Simulation summary

Task: estimate the ωB97M-V//ωB97X-D3(BJ) result for dissociative electron capture by gaseous As(O)H2 to give As(O)H⁻ and atomic hydrogen (remark: not checked against measurements).
Answer: thermochemical threshold energy at 0 K 0.33 eV

Q: What does PBE0-D3(BJ)//ωB97X-D3(BJ) give for the gas-phase ion-pair formation e⁻ + SiH3(NEt2) → SiH2(NEt2)⁺ + H⁻ + e⁻ (remark: not checked against measurements)?
A: The thermochemical threshold energy at 0 K is 9.19 eV.

Task: estimate the ωB97M-V//ωB97X-D3(BJ) result for the gas-phase dissociative electron attachment e⁻ + MgCp(NHMe) → MgCp + NHMe⁻ (remark: not checked against measurements).
Answer: thermochemical threshold energy at 0 K 2.84 eV

Q: What does ωB97M-V//ωB97X-D3(BJ) give for IrO2⁺ formation from gas-phase IrO2H (e⁻ + IrO2H → IrO2⁺ + H + 2e⁻) (remark: not checked against measurements)?
A: The thermochemical threshold energy at 0 K is 14.04 eV.